Computed values

amorphous InGaZnO4 of low density (5.24 g/cm³), H atom (of a hydroxyl; nearest O at 0.966 and 2.44 Å; its O has Ga at 1.89 Å (which has 4 O), Zn at 1.97 Å (4 O)) at an O vacancy holding two H (charge +2; as one H on metal and a hydroxyl; the missing O was bonded to 2 Ga and 1 Zn; nearest metals Ga at 1.7 Å, Ga at 1.9 Å, In at 4.0 Å, Ga at 4.0 Å and Zn at 4.2 Å) | LAK on r2SCAN geometries (remark: such values missed their lab check, which had only other elements; a learned potential made the glass) | nuclear quadrupole coupling constant C_Q of ²H: 0.297 MHz | electric-field-gradient (EFG) asymmetry η: 0.08